Calculated properties

r2SCAN gives a neutral S monovacancy (V_S) (site 2 of 3) in Y6BS5 (C2/m) (pure-element reservoirs, 36-atom supercell) a formation energy of 4.95 eV.